{"formula": "O vacancy near the interface of Hf₀.₅Zr₀.₅O₂/SiO₂ on the Si(001) substrate", "case": "4.6 Å into the amorphous Hf0.5Zr0.5O2 from interface 2, the first interface of SiO2 with Hf0.5Zr0.5O2, total charge +1, reaction: H in the O vacancy → the vacancy + H on a nearby anion", "xc": "r2SCAN + transition-state theory with a kT/h prefactor", "remark": "one path at one site in one model; an end point may not be fully relaxed; the reactants have a lower arrangement; not checked against measurements", "log10 of the zero-point-corrected forward rate per second (at 125 °C)": -10.4, "log10 of the zero-point-corrected forward rate per second (at 400 °C)": -0.6}
{"formula": "bare Ru(0001)", "case": "reaction [C4H7O]* + Hf(MeCp)2Me(OMe) → Me* + [C4H7O]Hf(MeCp)2(OMe)* (Hf(MeCp)2Me(OMe) = methoxo(methyl)bis(methylcyclopentadienyl)hafnium) at a full inhibitor layer of butanal (bound by butanal → C4H7O* + ½ H2; 3.8 per nm²), 1.57 nm² cell, gas at 10 Pa", "xc": "transition-state theory on r2SCAN+rVV10", "remark": "not checked against measurements; an unconfirmed saddle; with estimated vibrations", "Arrhenius activation energy of the reaction from the adsorbed state (250 °C) [eV]": 1.36, "log10 of the prefactor of the reaction from the adsorbed state in s⁻¹ (250 °C)": 10.5, "log10 of the rate constant of the reaction from the adsorbed state in s⁻¹ (250 °C)": -2.6, "log10 of the forward rate per site in s⁻¹, ignoring the reverse reaction (250 °C)": -10.2}